Computed values

Within r²SCAN+rVV10, CF2 on the clean SrO-terminated tetragonal SrTiO3(001) surface (intact molecule, surface coverage 0.83 nm^-2) (remark: partly dissociated, with a bond stretched by over 18%; the real surface's reconstruction is left out; at best metastable, as a reacted form is lower in r2SCAN+rVV10) is found to have a surface preparation energy (distortion to the adsorption geometry) of 0.86 eV, a distortion energy of the adsorbate, E_dist,ads of 1.66 eV, an E_int between the deformed adsorbate and surface of -5.56 eV, a nonlocal dispersion contribution to the adsorption energy of -0.14 eV, a ΔZPE of adsorption of 0.03 eV and an ω_max of the adsorbate (harmonic) of 1263 cm-1.
Within TASK on r²SCAN+rVV10 geometries, 2H-MoTe2 (space group P63/mmc) doped with 1.6×10²¹ cm⁻³ bromine occupying 6.25% of the tellurium sites (bulk, supercell with neutral dopants, fixed undoped r2SCAN+rVV10 lattice, Wyckoff site symmetry m, spin-orbit coupling omitted) (remark: not checked against measurements; another form is close in energy, and other methods may prefer it) is found to have a magnetic moment per impurity atom of 1 μ_B, a Br local moment of 0.01 μ_B and a magnetization on the sites adjacent to Br of 1.57 μ_B.
the polar Pca2₁ phase of ZrO2 with 12.5 cat.% Y and compensating vacancies on 3.12% of O sites ((111) film, 0% biaxial strain, Zr28Y4O62 SQS cell, homogeneous polarization switching via the tetragonal phase) was studied in HSE06 on r²SCAN+rVV10 geometries (remark: not checked against measurements; a more distorted form of the stress-free polar phase is lower; the reversed state isn't stable), where its kinetic barrier to reach the tetragonal polymorph equals 6.9 meV per formula unit.
Within binary-encounter-Bethe (BEB) theory on G0W0 levels//ωB97X-D3(BJ), gaseous ZnMe(GeH3) (name: (germyl)(methyl)zinc) (remark: this method missed its lab check) is found to have a peak electron-impact TICS of 11.4 Å².
CH2C(CH2)NH* → CH2C(CH2)N* + H* on the Ni/Si-terminated NiSi(010) surface (lattice parameters b < a < c) was studied in harmonic transition-state theory on optB88-vdW//rev-vdW-DF2 (remark: the same calculation in rev-vdW-DF2 missed its lab check on barriers), where its log10 of the forward rate constant in s⁻¹ at 200 °C equals 2.4, its log10 of the forward rate constant in s⁻¹ at 300 °C equals 4.3, its log10 of the forward rate constant in s⁻¹ at 400 °C equals 5.6 and its common logarithm of the rate constant of the back reaction in s⁻¹ per site, at 300 °C and unit coverages equals 3.5.
TiO2:Be,W (rutile, 1 Be_Ti + 1 W_Ti in 16 f.u.) (minimum-energy configuration among those examined, symmetry P1, at zero applied stress) was studied in HSE06 on r²SCAN+rVV10 geometries (remark: not checked against measurements; the rutile cell is partly reconstructed; the rutile cell can't hold a distortion that may lower it), where its theoretical electronic band gap equals 3.54 eV.
Within r²SCAN with a full core hole, an O atom (neighbours Zn at 1.85 Å (which has 3 O), Zn at 2.03 Å (4 O), Zn at 2.07 Å (4 O), In at 2.18 Å (5 O)) in In-Ga-Zn oxide (amorphous, 1:3:6 metal atomic ratio) (defect-free, melt-quenched sample 8, broadened by 1 eV, energy scale aligned to the experimental peak of ZnO) (remark: not checked against measurements; a learned potential made the glass) is found to have an oxygen K-edge photoabsorption cross section at peak 1 of 4 of 0.82 Mb, an O K-edge XAS intensity at the top of peak 2 of 4 (as a cross section) of 0.90 Mb, an O K-edge absorption cross section at the 3rd of 4 peaks of 0.81 Mb and an O K-edge absorption cross section at the 4th of 4 peaks of 0.41 Mb.
Within transition-state theory on r²SCAN+rVV10, the reaction Ga-O + CH3OH → Ga-OCH3 + H-O of one molecule with one Ga-O bond in amorphous InGaZnO4 (at one 1.84 Å bond picked for a low transition state, with the attacked Ga bonded to 4 O, and the leaving O to 3 Ga at angles of 114° and 152° to the bond) (remark: not checked against measurements; a learned potential made the glass; other bonds change too; may be several orders of magnitude too high; the search is unsure in glasses with a metal; the attacked bond doesn't fully break; a higher saddle may lie on the way; no tunnelling or back reaction) is found to have a log10 of the reaction rate per bond in s⁻¹ at 25 °C, in equilibrium with the gas at 1 bar of -11.1.
Mn on In's site at the P core of the perfect 60° dislocation in cubic InP (indium(III) phosphide) (No. 216) (Burgers vector 1/2⟨110⟩, line along ⟨110⟩, glide plane (111), core structure: glide set, with a 5/7 ring and a single period, one defect per 16.7 Å of line) was studied in DFT (r2SCAN) (remark: this method missed its lab check in Si; the core shifts or is rebuilt, so it depends on the defects' spacing), where its binding energy to the dislocation in charge state 0 (positive = attractive) equals 0.91 eV.
An F atom (bonded to C, and to Hf of the surface) of intact adsorbed CH2F2 on amorphous HfO2 with a surface OH density of 6.7 nm⁻² (adsorbate coverage of 0.84 per nm²) was studied in PBEsol ΔSCF on r²SCAN+rVV10 geometries (remark: not checked against measurements; one small patch, and a learned potential made the glass), where its F 1s core-level shift (CLS) from the line of F bound to C in gas-phase CH2F2 equals -1.17 eV.
N_O point defect close to the interface of amorphous Al2O3 on amorphous InGaZn4O7 (1.0 Å into the amorphous InGaZn4O7 from interface 1, at a site bonded to 1 Al + 2 Ga + 1 Zn, Fermi level at the VBM of amorphous InGaZn4O7, against N2 molecules and O2 molecules) was studied in hybrid DFT (HSE06) (remark: one site in one model; a nearby site is lower; a lower state of another sort isn't counted; includes a wider rearrangement of the stack; not converged with the cell's size; an unsure charge correction; not checked against measurements), where its formation energy, charge state +5 equals -1.25 eV.
SiH3SiH2SiH2* on NiSi2(111) (Si-terminated) with 8.7 Cl per nm² pre-adsorbed (surface cell area 1.15 nm²) was studied in optB88-vdW//rev-vdW-DF2 (remark: the same calculation in rev-vdW-DF2 missed its lab check on clean surfaces; the surface itself rearranges; the layer rearranges into a higher form than its reference, and a lower one may exist), where its E_form using SiH4 gas and H2 gas as references equals 0.54 eV.
Within HISS, an oxygen vacancy close to the interface between amorphous SiO2 and (-201) β-Ga2O3 (0.9 Å into the β-Ga2O3 from interface 2, total charge +1, reaction: H in the O vacancy → the vacancy + H on a nearby anion) (remark: one path at one site in one model; the products have a lower arrangement; not checked against measurements) is found to have a reverse reaction barrier of 0.58 eV and an energy of the final state relative to the initial state of 1.19 eV.
Within DFT-PBEsol, Hf0.5Zr0.5O2:(Sc,Cl) in the polar Pca2₁ phase, 6.25% cation-site Sc and 3.12% anion-site Cl (zero external stress, single Hf15Zr15Sc2O62Cl2 SQS cell, concerted ferroelectric switching via tetragonal geometry) (remark: not checked against measurements; the tetragonal structure is distorted) is found to have an activation barrier for ferroelectric switching of 83.0 meV per formula unit, a ΔE between final and initial polarization states, E_final − E_initial, with dopants kept on their original sites of 19.8 meV per formula unit and a ferroelectric polarization Ps along c, half of the total reversal 2P_s of 52.3 μC cm⁻².
an unsupported (10-11)-oriented slab of 6 cation layers from the P-3m1 hexagonal polymorph of La2O3 (indices based on a 3.9 × 3.9 × 6.1 Å unit cell, 2×1 supercell, coverage of 3 HF per 55 Å² on each side) was studied in r²SCAN+rVV10 (remark: the same calculation in HSE06 missed its lab check; sensitive to the arrangement of H; the k-mesh can miss a band edge), where its average bulk-referenced IP of the two surfaces equals 6.25 eV.
The hydrogen interstitial adjacent to a fluorine-for-oxygen substitution (H_i–F_O) in alpha-stannous oxide (No. 129) (charge +2, C1 symmetry, local vibrational mode: the 2nd highest of 3, a bend or wag of H across its bond to O) was studied in DFT (r2SCAN), where its harmonic frequency shift on replacing the defect's hydrogen with deuterium equals -282.9 cm-1 and its harmonic H/D frequency ratio with the defect's H replaced by D equals 1.398.